Formula  Case  Method  Pt–Cl Wiberg BO  Smallest Wiberg bond order among the Pt–OH bonds  max. WBI(Pt–OH)  Pt–OH₂ bond order (Wiberg)
[PtCl(OH)2(H2O)]⁻(aq)  square-planar configuration, multiplicity 1  ωB97M-V/SMD//B3LYP-D4 with no outer waters  0.43  0.45  0.54  0.26